Simulation summary

an added argon atom in amorphous Ti₃₅Si₂₂N₄₃ (mean over cells, without zero-point energy) was studied in RPBE on rescaled r²SCAN geometries (remark: not checked against measurements; a most stable site has a host atom moved to another place, and a lower one may have been missed; a learned potential made the glass), where its solution energy at the most stable site per atom, from Ar gas equals 2.62 eV.
an added chlorine atom in amorphous Ta₅₀N₃₂O₁₈ (in one cell, at the most stable site, with nearby atoms Ta 2.45, Ta 2.47, Ta 2.60, O 2.68, O 2.70, O 2.79, O 2.80 Å away, without zero-point energy) was studied in RPBE on rescaled r²SCAN geometries (remark: not checked against measurements; a cell of the glass isn't fully settled; a most stable site has a host atom moved to another place, and a lower one may have been missed; a learned potential made the glass), where its solution energy per atom at the most stable site relative to Cl₂ gas equals -1.03 eV.
an added chlorine atom in amorphous Ti₄₂Si₈N₅₀ (mean over cells, without zero-point energy) was studied in PBEsol on rescaled r²SCAN geometries (remark: not checked against measurements; a most stable site has a host atom moved to another place, and a lower one may have been missed; the glass itself settled at a site, which makes this unsure; a site's energy may be too low, if the glass itself settled; a learned potential made the glass), where its solution energy per atom at the most stable site relative to Cl₂ gas equals -2.14 eV.
an extra C atom in amorphous W4N (in one cell, at the most stable site, with nearby atoms W 2.05, W 2.06, W 2.15, W 2.17, W 2.31, W 2.36 Å away, without zero-point energy) was studied in RPBE on rescaled r²SCAN geometries (remark: not checked against measurements; the glass itself settled at a site, which makes this unsure; a cell of the glass isn't fully settled; a most stable site has a host atom moved to another place, and a lower one may have been missed; a learned potential made the glass), where its per-atom solution energy at the ground-state site, relative to diamond equals -0.64 eV.